Simulation summary

## WS2, doped with 10^20.7 cm⁻³ Nb, grown at 900 °C with anion share 0.8
VASP (PBEsol) results
log10 of the p-type carrier density in 1/cm³: 20.70
log₁₀ solid solubility (cm⁻³): 20.81
dopant chemical potential relative to saturation: -0.0826 eV